Computed values

Au6ZnAl (space group No. 187) by DFT-r2SCAN → reflectance (450 nm) 42 %, reflectance (550 nm) 74 %, reflectance (633 nm) 83 %, reflectance (650 nm) 84 %